Formula	System	Functional	Remark	Vacuum level of the positively polarized surface relative to the negatively polarized surface [eV]
unsupported w-ZnO(0001) film (P6_3mc, 6 cation layers)	2×2 cell, with 4 × (Cl⁻ added on the positive face and H⁺ added on the negative face) per 36 Å² cell	r2SCAN on r2SCAN+rVV10 geometries	not checked against measurements; some molecules are loosely bound and turn easily; sensitive to the arrangement of H	3.17
polar o-phase (Pca21) Hf0.5Zr0.5O2 (101) film with 8 layers of metal ions and vacuum on both sides	polar axis c, Hf and Zr in alternate planes, with 1 × (O replaced by N on the positive face and H⁺ added on the negative face) per 37 Å² cell	HSE06 on r2SCAN+rVV10 geometries	not checked against measurements; sensitive to the arrangement of H	0.86
polar o-phase (Pca21) HfO2 (101) film with 8 layers of metal ions and vacuum on both sides	polar axis c, at -1.5% biaxial strain, bare	LDA on r2SCAN+rVV10 geometries	not checked against measurements; it may have no barrier to the lower form; only metastable	-2.61
polar o-phase (Pca21) ZrO2 (001) film with 6 layers of metal ions and vacuum on both sides	polar axis c, with 1 H2O taken up on each face per 27 Å² cell, faces named by its polarization as cut	r2SCAN on r2SCAN+rVV10 geometries	not checked against measurements; the film left that phase as it relaxed, and what it became depends on the search; sensitive to the arrangement of H	-0.42
a free-standing (0001) film of 6 cation layers cut from wurtzite (P63mc) GaN	2×2 cell, with 1 × (Cl⁻ added on the positive face and H⁺ added on the negative face) per 35 Å² cell	r2SCAN+rVV10	not checked against measurements; unsure, as the film's gap is nearly or fully closed in r2SCAN+rVV10; without spin, though a triplet is lower in r2SCAN+rVV10; it may have no barrier to the lower form; sensitive to the arrangement of H; only metastable	-0.91